Compound & Space group & Functional & Magnetic moment [μB/atom] \\
\hline
Zr$_3$Ni$_5$Pd$_4$ & P-3m1, no. 164 & DFT-r2SCAN & 0.00 \\